formula, space group, system, method, remark, result
O₂Sr, Cmcm, +1.5% uniaxial strain along [001], G0W0+BSE, -, exciton binding energy (lowest direct state) 2.509 eV; refractive index at 589 nm including excitonic effects 1.655
BRh₃Zr, Pm-3m, -, GAM, without LO-TO splitting, top zone-centre optical mode 637 cm-1
ordered Y₂NBr₁.₅Cl₁.₅, Cm, -, DFT-PBEsol, -, average volume per atom 24 Å³/atom
FLaSe, P6₃mc, -, DFT-PBEsol, without LO-TO splitting, top zone-centre optical mode 246 cm-1
Ca5TeSe4, Immm, at 0.5 GPa, DFT (r2SCAN), -, distance from tellurium to the furthest atom in its first coordination sphere 3.117 Å; volumetric change -0.997 %
Al₂F₄V, I4/mmm, -, DFT (r2SCAN), -, lowest zone-center optical phonon frequency (negative if imaginary) 78.72 cm-1
CCuLa₂Pt, P4/mmm, -, HISS, -, average volume per atom 22 Å³/atom
CsHgBiBr3Cl3, P1, on the lattice of RbHgBiBr3Cl3, hybrid DFT (HSE06), -, computed band gap 3.7 eV
AlLa₂, P4/mmm, -, DFT-PBEsol, -, lowest zone-center optical phonon frequency (negative if imaginary) 46.58 cm-1
InScZr, P6₃/mmc, -, DFT-PBEsol, -, incompressibility 89 GPa
ordered In₀.₄Al₀.₆P, I-4m2, -, hybrid DFT (HSE06), -, computed minimum direct band gap 2.370 eV
Cd₂Hg₄SSe₂Te₃, P1, -, DFT-PBEsol, -, incompressibility 47 GPa